Simulation summary

We ran PET-OMAD-S (machine-learned potential) on Hg4SeTe3 (P3m1) and found that its elastic constant C44 is 10.01 GPa, its Poisson's ratio (Hill average) is 0.369, its longitudinal speed of sound in a polycrystal is 2.711 km/s, its transverse speed of sound in a polycrystal is 1.236 km/s and its elastic Debye temperature is 129.1 K.